Computed values

With r²SCAN, we obtain for an O atom (bonded to 2 In and 2 Ga; 2.78 Å from the defect) at an O vacancy holding one H (charge -1; as H on metal; the missing O was bonded to 3 Ga; nearest metals Ga at 1.9 Å, Ga at 2.4 Å, Ga at 2.5 Å, Ga at 2.7 Å and Zn at 3.4 Å) in a-InGaZnO<sub>4</sub> (cooling rate 3 K/ps) (remark: not checked against measurements; a learned potential made the glass; it may ionize in a larger cell; metals trap two of the electrons, and in HSE06 such forms are almost never as stable as charge +1; without the cell's charged background, about 0.2 eV higher per unit of positive charge; with the core hole its sign may differ) a ΔE<sub>B</sub>(O 1s, initial state) with respect to the pristine-film O average of 0.70 eV and an O 1s binding energy shift without final-state effects, relative to the same atom in the absence of the defect of -0.02 eV.